BaGaAlSe4 [P4/nbm, no. 125], biaxially strained by +0.75% in the (001) plane by HSE06 -> a 8.180 angstrom, c lattice constant 6.223 angstrom, mass per unit volume 4.385 g cm⁻³, mean distance to the closest neighbouring atom 2.551 angstrom, min. Al–1NN distance 2.398 angstrom, longest Al bond length in the first coordination shell 2.398 angstrom
Sr2SnO4 [Cmce, no. 64], -3% biaxial strain in (100), no Poisson relaxation by HSE06+BSE -> n(589 nm) with excitonic effects 1.996
NbVFe2Sb2 [P-4m2] by MS-B86bl -> excess enthalpy over a mechanical mixture of F-43m NbFeSb and F-43m VFeSb 12.24 meV atom⁻¹
ZrPdSi [F-43m, no. 216] by PET-OMAD-S (machine-learned potential) -> B0 139 GPa
WNi3Zn2 [P4/mmm, no. 123] by AM05 -> average volume per atom 12.0 Å^3/atom
AgInSiSe4 [I-4, no. 82] by MS1 -> hole eff. mass (directional harmonic avg.) 1.095 m_0
ZrV2S3Se3 [P3m1, no. 156] by rVV10 (remark: without LO-TO splitting) -> highest optical phonon frequency at Γ 319 cm^-1
LaLu2Cu [P4mm, no. 99] by AM05 -> N(E) within ~0.4 eV of EF 1.304 states/eV per atom
Hf2ZrSe4Te2 [P3m1, no. 156] by LAK -> N(E) within ~0.2 eV of EF 0.131 states/eV per atom
Y2CoZnC [P4/mmm] by r²SCAN -> phonon-limited basal-plane resistivity at room temperature 44.93 μΩ cm, c-axis electron-phonon resistivity at room temperature 17.20 μΩ cm, electron-phonon coupling parameter 0.458, 300 K electron mean free path 4.977 nm
Na2PbCl4 [Cmmm, no. 65] by PET-OMAD-S (machine-learned potential) -> Voigt–Reuss–Hill shear modulus 7.91 GPa, Hill Young's modulus EH 19.90 GPa, Voigt-Reuss-Hill Poisson ratio ν_VRH 0.257, polycrystalline longitudinal elastic wave velocity vl 2.648 km s⁻¹, polycrystalline shear wave velocity 1.513 km s⁻¹, θD^el 166.6 K
ordered Ta1.5Nb0.5W [P4/mmm, no. 123] by HSE03 (remark: without LO-TO splitting) -> highest optical phonon frequency at Γ 206 cm^-1
pyrite-type ZnO2, biaxially strained by +1% in the (001) plane by AM05 (remark: without LO-TO splitting) -> highest optical phonon frequency at Γ 865 cm^-1
ZrSSe [P3m1, no. 156], biaxially strained by +1% in the (0001) plane by r2SCAN+D3(BJ) -> out-of-plane strain ε⊥ for the (0001) orientation -0.465 %
CsAlSe2 [Ama2, no. 40] by r2SCAN+D3(BJ)-ATM (remark: doubtful) -> hole eff. mass (directional harmonic avg.) 2.770 m_0
ordered Ba2CdSb1.5P0.5 [Cm, no. 8] by PET-MAD-S 1.6 (machine-learned potential) (remark: without LO-TO splitting) -> highest optical phonon frequency at Γ 226 cm^-1